DFT results

A nearest-neighbor V_O–S_O pair in quartz (silicon dioxide) [P3_221] (charge -1, spin 1/2, about C1 symmetry, nucleus: S with 2 Si at 2.07 to 2.15 Å, part of the defect, 2.15 Å from the atom with the most spin) was studied in DD-PBE0 on HSE06 geometries (remark: a lower, rearranged state exists), where its quadrupole coupling eQVzz/h of ³³S equals -21.3 MHz and its net spin on the atom (in its Voronoi cell) equals 0.027 electrons.
Within DD-PBE0 on HSE06 geometries, Fe on Ga's site next to S on N's site in wurtzite GaN [P63mc] (charge 0, spin 2, about Cs symmetry, nucleus: S with 3 Ga at 2.23 to 2.24 Å and 1 Fe at 2.29 Å, part of the defect, 2.29 Å from the atom with the most spin) is found to have a quadrupole coupling eQVzz/h of ³³S of 5.88 MHz and a net spin on the atom (in its Voronoi cell) of 0.059 electrons.